We ran vdW-DF3-opt2 on the (10-10) surface of Y3PdIn2Al3 (space group P-62m) (18.5 Å film) and found that its N(E) within ~0.2 eV of E_F is 0.535 states/eV per atom.

We ran EAM (force field) on the (10-10) surface of WCo5 (space group P-62m) (3.8 Å thick film) and found that its surface energy per unit area is 2.09 J m⁻².

We ran r2SCAN+D3(BJ) on Ti2F3Br3 (space group Amm2) and found that its lattice parameter a is 5.367 Å, its theoretical density is 3.541 g/cc, its average nearest-neighbor distance is 2.203 Å and its mean bond length at the Br site for 2-fold coordination is 2.519 Å.

When a neutral Sb-on-Ga antisite (SbGa) (site 5 of 5) in Ga5Al2As4Sb3 (space group P1) (42-site supercell) is calculated with r2SCAN (remark: doubtful), the total magnetization of the cell is 0.181 μB and the largest on-site spin moment is 0.016 μB.

When the (010) surface of PdNi3 (space group C2/m) (5.2 Å thick film) is calculated with LDA, the E_vac − E_F is 4.60 eV.

We ran HSE06 on the (10-11) surface of Co5Ge3 (space group P63/mcm) (3.7 Å thick film) and found that its net magnetization is 1.11 μB per atom.

When Cd substituting for Mg (next to 8 Au and 6 Mg) in Mg4YAu5 (space group P4/mmm) (1 in 16) is calculated with PET-OMat-S (machine-learned potential), the ΔE_sub is 0.77 eV.

When a C dopant on a N site (CN) (site 3 of 4) in Y3Sc3In2N8 (space group R-3m) (1-in-24 replacement) is calculated with PBEsol, the theoretical max. energy gap near E_F is 0.404 eV and the theoretical energy gap between occupied and unoccupied states is 0.000 eV.

When a (111) film of Ir3Rh (about 9 Å thick, with Zr for the outermost Rh) is calculated with PBEsol+DMFT, the maximum long-time d-shell magnetic moment in the paramagnetic phase is 0.040 μB, the maximum instantaneous local moment of a d shell is 1.283 μB and the quasiparticle mass enhancement is 1.016.

We ran r2SCAN on the (001) surface of ZrTiN (space group C2/m) (9.9 Å thick film) and found that its E_vac − E_F is 3.82 eV.

When Na3CuHg2Ge2S8 (space group C2) is calculated with r2SCAN, the E_form is -0.64 eV/atom.

We ran r2SCAN+rVV10 on SrAu8Ag3 (space group Cm) (remark: doubtful: it includes the strain energy of another functional's geometry) and found that its E_form is -0.20 eV/atom.

When MoWO6 (space group P4mm) is calculated with HSE06, the theoretical max. energy gap near E_F is 1.120 eV and the theoretical energy gap between occupied and unoccupied states is 1.120 eV.

When K2NiO2 (space group I4/mmm) is calculated with HISS, the net magnetization is 0.40 μB per atom.

We ran r2SCANh on Cu4Zn2Si2TeSe7 (space group P1) (far pair) (remark: doubtful: it includes the strain energy of another functional's geometry) and found that its defect–defect interaction energy (negative if attractive) is -0.035 eV.

When a neutral K-on-Na antisite (KNa) (site 2 of 2) in KNa2AsI6 (space group R3) (relative to the pure elements, supercell of 40 atoms) is calculated with PBEsol, the ΔE_f is -0.37 eV.

We ran HSE06 on the (001) surface of MgY2 (space group Cmcm) (10.8 Å thick film) and found that its E_vac − E_F is 3.43 eV.

We ran r2SCAN+SOC on a neutral Si-on-C antisite (SiC) (site 1 of 6) in Ta2NbSi3C6 (space group P3m1) (relative to the pure elements, supercell of 36 atoms) (remark: doubtful: it includes the strain energy of another functional's geometry) and found that its ΔE_f is 2.54 eV.

We ran LDA on HfSnTe4 (space group P3m1) and found that its N(E) within ~0.4 eV of E_F is 0.415 states/eV per atom.

When the (100) surface of WTiSi2 (space group Pmn21) (7.9 Å thick film) is calculated with r2SCAN, the average nearest-neighbor distance is 2.431 Å, the height difference between the highest and lowest nuclei in the film is 6.044 Å and the separation of the closest pair of atoms is 2.331 Å.

When RbKPt2O4 (space group Amm2) is calculated with r2SCAN, the lattice parameter a is 6.070 Å, the lattice constant b is 4.642 Å, the cell length c is 11.78 Å, the theoretical density is 5.789 g/cc, the average nearest-neighbor distance is 2.167 Å and the separation of the closest pair of atoms is 1.962 Å.

We ran r2SCAN on the (100) surface of CaB2C2 (space group I4/mcm) (8.0 Å thick film) and found that its electron affinity is 3.34 eV.

When the (10-10) surface of Ti3In3Al2 (space group P-62m) (6.4 Å thick film) is calculated with r2SCAN+rVV10, the theoretical band gap is 0.00 eV.

When a neutral I-on-Te antisite (3-fold site) in β-TeI (space group C2/m) (24-atom cell) is calculated with HSE06+D3(BJ), the theoretical max. energy gap near E_F is 1.057 eV and the theoretical energy gap between occupied and unoccupied states is 0.000 eV. In experiments on undoped TeI (β, C2/m), the band gap is 0.78 eV (single crystal, thermal gap from conductivity, electrical conductivity vs temperature).